Relaxed structures from a DFT study of Si(CH3)2(OC(CH3)(CHC(CH3)(O))) adsorbed on Cu(111)

They can include metastable forms and reference structures, such as a clean host or a free molecule. Learned potentials proposed many of the starting structures, and made any amorphous part.

A slab (C7Cu100H13O2Si), relaxed in rev-vdW-DF2 with the first 50 atoms held:
123
Lattice="12.7551 0 0 -6.3776 11.0463 0 0 0 25" pbc="T T F"
Cu 1.275 0.736 6
Cu 3.826 0.736 6
Cu 6.378 0.736 6
Cu 8.929 0.736 6
Cu 11.48 0.736 6
Cu 0 2.946 6
Cu 2.551 2.946 6
Cu 5.102 2.946 6
Cu 7.653 2.946 6
Cu 10.204 2.946 6
Cu -1.276 5.155 6
Cu 1.275 5.155 6
Cu 3.826 5.155 6
Cu 6.378 5.155 6
Cu 8.929 5.155 6
Cu -2.551 7.364 6
Cu 0 7.364 6
Cu 2.551 7.364 6
Cu 5.102 7.364 6
Cu 7.653 7.364 6
Cu -3.827 9.573 6
Cu -1.276 9.573 6
Cu 1.275 9.573 6
Cu 3.826 9.573 6
Cu 6.378 9.573 6
Cu 0 0 8.083
Cu 2.551 0 8.083
Cu 5.102 0 8.083
Cu 7.653 0 8.083
Cu 10.204 0 8.083
Cu -1.276 2.209 8.083
Cu 1.276 2.209 8.083
Cu 3.826 2.209 8.083
Cu 6.378 2.209 8.083
Cu 8.929 2.209 8.083
Cu -2.551 4.418 8.083
Cu 0 4.418 8.083
Cu 2.551 4.418 8.083
Cu 5.102 4.418 8.083
Cu 7.653 4.418 8.083
Cu -3.827 6.628 8.083
Cu -1.276 6.628 8.083
Cu 1.275 6.628 8.083
Cu 3.826 6.628 8.083
Cu 6.378 6.628 8.083
Cu -5.102 8.837 8.083
Cu -2.551 8.837 8.083
Cu 0 8.837 8.083
Cu 2.551 8.837 8.083
Cu 5.102 8.837 8.083
Cu 5.094 1.473 10.149
Cu 7.648 1.476 10.144
Cu 10.197 1.479 10.139
Cu 3.824 3.689 10.136
Cu 6.377 3.687 10.146
Cu 8.924 3.686 10.145
Cu -2.558 5.895 10.147
Cu -0.007 5.895 10.146
Cu 2.546 5.893 10.147
Cu 5.1 5.895 10.148
Cu 7.649 5.892 10.145
Cu 1.273 8.102 10.148
Cu 6.374 8.102 10.143
Cu -2.555 10.311 10.124
Cu 2.545 10.312 10.146
Cu 5.099 10.308 10.133
Cu 0.009 1.484 10.198
Cu 2.536 1.464 10.171
Cu -1.267 3.674 10.18
Cu 1.252 3.681 10.173
Cu -3.833 8.111 10.152
Cu -1.285 8.111 10.155
Cu 3.822 8.101 10.15
Cu -5.092 10.318 10.181
Cu -0.02 10.307 10.168
Cu 3.838 0.737 12.199
Cu 6.38 0.748 12.206
Cu 8.909 0.738 12.209
Cu 11.437 0.712 12.16
Cu 10.171 2.948 12.198
Cu 2.56 2.967 12.168
Cu 5.098 2.955 12.2
Cu 7.639 2.953 12.216
Cu -1.294 5.18 12.205
Cu 1.273 5.186 12.206
Cu 3.821 5.168 12.206
Cu 6.366 5.159 12.214
Cu 8.914 5.16 12.211
Cu -2.56 7.352 12.214
Cu -0.007 7.374 12.208
Cu 2.543 7.374 12.219
Cu 5.091 7.367 12.215
Cu 7.634 7.364 12.194
Cu 1.263 9.578 12.208
Cu 3.81 9.569 12.213
Cu 6.36 9.563 12.189
Cu 1.262 0.717 12.299
Cu -0.01 2.979 12.334
Cu -3.79 9.571 12.265
Cu -1.313 9.577 12.261
O -0.237 2.708 14.474
Si -2.75 9.792 14.453
H 3.24 3.015 14.566
C 1.004 0.699 14.827
C -0.19 1.526 14.897
H -5.529 10.669 14.909
H -4.94 8.573 14.999
H -0.318 10.244 14.982
O 3.336 0.354 15.08
C 2.29 1.167 15.062
H -0.701 8.509 15.113
H 10.44 1.461 15.229
H -3.492 7.606 15.313
C -1.082 9.523 15.303
H 4.869 10.897 15.287
C 2.651 2.575 15.396
C -3.914 8.621 15.387
C 11.343 0.918 15.535
H 1.776 3.208 15.569
H 3.317 2.567 16.272
H -1.244 9.643 16.389
H -3.939 8.909 16.453
H 11.448 0.992 16.632

A slab (C7Cu100H13O2Si), relaxed in rev-vdW-DF2 with the first 50 atoms held:
123
Lattice="12.7551 0 0 -6.3776 11.0463 0 0 0 25" pbc="T T F"
Cu 1.275 0.736 6
Cu 3.826 0.736 6
Cu 6.378 0.736 6
Cu 8.929 0.736 6
Cu 11.48 0.736 6
Cu 0 2.946 6
Cu 2.551 2.946 6
Cu 5.102 2.946 6
Cu 7.653 2.946 6
Cu 10.204 2.946 6
Cu -1.276 5.155 6
Cu 1.275 5.155 6
Cu 3.826 5.155 6
Cu 6.378 5.155 6
Cu 8.929 5.155 6
Cu -2.551 7.364 6
Cu 0 7.364 6
Cu 2.551 7.364 6
Cu 5.102 7.364 6
Cu 7.653 7.364 6
Cu -3.827 9.573 6
Cu -1.276 9.573 6
Cu 1.275 9.573 6
Cu 3.826 9.573 6
Cu 6.378 9.573 6
Cu 0 0 8.083
Cu 2.551 0 8.083
Cu 5.102 0 8.083
Cu 7.653 0 8.083
Cu 10.204 0 8.083
Cu -1.276 2.209 8.083
Cu 1.276 2.209 8.083
Cu 3.826 2.209 8.083
Cu 6.378 2.209 8.083
Cu 8.929 2.209 8.083
Cu -2.551 4.418 8.083
Cu 0 4.418 8.083
Cu 2.551 4.418 8.083
Cu 5.102 4.418 8.083
Cu 7.653 4.418 8.083
Cu -3.827 6.628 8.083
Cu -1.276 6.628 8.083
Cu 1.275 6.628 8.083
Cu 3.826 6.628 8.083
Cu 6.378 6.628 8.083
Cu -5.102 8.837 8.083
Cu -2.551 8.837 8.083
Cu 0 8.837 8.083
Cu 2.551 8.837 8.083
Cu 5.102 8.837 8.083
Cu 2.55 1.475 10.141
Cu 5.094 1.476 10.148
Cu -1.282 3.685 10.148
Cu 1.271 3.684 10.145
Cu 6.37 3.68 10.142
Cu 8.921 3.685 10.147
Cu -0.005 5.896 10.147
Cu 7.652 5.897 10.134
Cu -3.826 8.105 10.145
Cu 1.268 8.106 10.14
Cu -2.555 10.312 10.15
Cu -0.008 10.316 10.148
Cu 5.103 10.312 10.128
Cu -0.015 1.465 10.164
Cu 7.65 1.472 10.152
Cu 10.202 1.468 10.155
Cu 3.822 3.702 10.184
Cu -2.555 5.895 10.152
Cu 2.563 5.882 10.176
Cu 5.08 5.894 10.185
Cu -1.281 8.105 10.152
Cu 3.829 8.117 10.172
Cu 6.367 8.102 10.156
Cu -5.107 10.312 10.151
Cu 2.556 10.309 10.152
Cu 1.275 0.74 12.207
Cu 3.817 0.738 12.213
Cu 6.367 0.738 12.22
Cu 11.46 0.725 12.248
Cu 8.903 0.752 12.217
Cu -0.019 2.946 12.204
Cu 2.52 2.929 12.197
Cu 5.106 2.931 12.202
Cu 7.649 2.948 12.22
Cu 10.191 2.956 12.203
Cu 6.409 5.149 12.166
Cu -1.291 5.161 12.216
Cu 1.239 5.156 12.203
Cu 8.928 5.16 12.22
Cu -2.558 7.37 12.22
Cu -0.015 7.371 12.213
Cu 2.521 7.392 12.174
Cu 5.116 7.382 12.23
Cu 7.662 7.367 12.195
Cu -3.832 9.576 12.216
Cu -1.288 9.579 12.218
Cu 1.256 9.583 12.197
Cu 6.384 9.595 12.211
Cu 3.796 5.162 12.333
Cu 3.842 9.624 12.264
O 4.123 4.974 14.363
H 3.994 7.502 14.447
Si 4.393 10.324 14.477
H -0.471 1.257 14.94
C 4.925 7.114 14.874
C 4.918 5.684 15.042
H 10.562 1.698 15.08
H 2.347 8.908 15.074
O 5.674 9.337 15.15
C 11.299 0.905 15.279
C 5.877 8.037 15.272
H 2.093 10.646 15.308
H -4.817 8.498 15.421
C 2.827 9.832 15.424
H 6.725 4.648 15.504
H 7.609 6.744 15.465
C 7.248 7.726 15.788
C 5.796 4.95 16.02
H 5.281 4.03 16.321
H 11.347 0.734 16.369
H 3.07 9.729 16.496
H 6.063 5.546 16.901
H 7.261 7.766 16.89

A slab (C7Cu100H13O2Si), relaxed in rev-vdW-DF2 with the first 50 atoms held:
123
Lattice="12.7551 0 0 -6.3776 11.0463 0 0 0 25" pbc="T T F"
Cu 1.275 0.736 6
Cu 3.826 0.736 6
Cu 6.378 0.736 6
Cu 8.929 0.736 6
Cu 11.48 0.736 6
Cu 0 2.946 6
Cu 2.551 2.946 6
Cu 5.102 2.946 6
Cu 7.653 2.946 6
Cu 10.204 2.946 6
Cu -1.276 5.155 6
Cu 1.275 5.155 6
Cu 3.826 5.155 6
Cu 6.378 5.155 6
Cu 8.929 5.155 6
Cu -2.551 7.364 6
Cu 0 7.364 6
Cu 2.551 7.364 6
Cu 5.102 7.364 6
Cu 7.653 7.364 6
Cu -3.827 9.573 6
Cu -1.276 9.573 6
Cu 1.275 9.573 6
Cu 3.826 9.573 6
Cu 6.378 9.573 6
Cu 0 0 8.083
Cu 2.551 0 8.083
Cu 5.102 0 8.083
Cu 7.653 0 8.083
Cu 10.204 0 8.083
Cu -1.276 2.209 8.083
Cu 1.276 2.209 8.083
Cu 3.826 2.209 8.083
Cu 6.378 2.209 8.083
Cu 8.929 2.209 8.083
Cu -2.551 4.418 8.083
Cu 0 4.418 8.083
Cu 2.551 4.418 8.083
Cu 5.102 4.418 8.083
Cu 7.653 4.418 8.083
Cu -3.827 6.628 8.083
Cu -1.276 6.628 8.083
Cu 1.275 6.628 8.083
Cu 3.826 6.628 8.083
Cu 6.378 6.628 8.083
Cu -5.102 8.837 8.083
Cu -2.551 8.837 8.083
Cu 0 8.837 8.083
Cu 2.551 8.837 8.083
Cu 5.102 8.837 8.083
Cu -0.004 1.475 10.149
Cu 5.099 1.475 10.139
Cu 1.271 3.687 10.145
Cu 3.822 3.686 10.149
Cu -2.548 5.893 10.14
Cu -0.001 5.891 10.146
Cu 5.092 5.898 10.146
Cu 7.642 5.896 10.132
Cu -3.83 8.101 10.145
Cu 1.271 8.101 10.148
Cu -5.108 10.312 10.149
Cu -0.002 10.319 10.146
Cu 2.547 10.312 10.14
Cu 5.095 10.312 10.148
Cu 2.556 1.474 10.159
Cu 7.633 1.474 10.173
Cu 10.201 1.495 10.179
Cu -1.292 3.677 10.182
Cu 6.378 3.679 10.157
Cu 8.933 3.667 10.185
Cu 2.546 5.896 10.151
Cu -1.274 8.108 10.15
Cu 3.821 8.103 10.152
Cu 6.371 8.104 10.151
Cu -2.55 10.315 10.153
Cu 1.274 0.735 12.213
Cu 3.82 0.743 12.226
Cu 8.914 0.713 12.18
Cu 11.487 0.722 12.21
Cu 0.024 2.942 12.2
Cu 2.544 2.956 12.216
Cu 5.072 2.959 12.204
Cu 7.621 2.959 12.237
Cu -1.27 5.187 12.2
Cu 1.272 5.162 12.216
Cu 3.818 5.164 12.216
Cu 6.362 5.177 12.194
Cu 8.907 5.205 12.154
Cu -2.558 7.379 12.213
Cu -0.002 7.371 12.216
Cu 2.545 7.367 12.219
Cu 5.091 7.372 12.219
Cu 7.639 7.376 12.218
Cu -3.842 9.572 12.2
Cu -1.283 9.564 12.214
Cu 1.272 9.567 12.201
Cu 3.819 9.573 12.217
Cu 6.37 9.573 12.217
Cu 6.324 0.723 12.273
Cu 10.211 2.932 12.327
O 10.22 3.469 14.329
Si 5.739 0.614 14.537
H 8.232 1.927 14.47
H 3.25 0.689 14.95
C 8.009 2.924 14.864
C 9.179 3.753 14.989
H -2.495 10.075 15.059
H 1.707 10.851 15.136
O 5.781 2.231 15.211
C 4.099 0.081 15.298
C 6.711 3.165 15.284
H 6.69 5.331 15.345
H 8.917 5.842 15.335
H 0.464 9.604 15.332
H 5.106 4.527 15.539
C 0.678 10.676 15.476
C 6.174 4.47 15.787
C 9.265 4.953 15.893
H -2.435 5.12 16.145
H 4.175 0.187 16.395
H 0.61 10.903 16.554
H 8.663 4.858 16.803
H 6.268 4.53 16.884
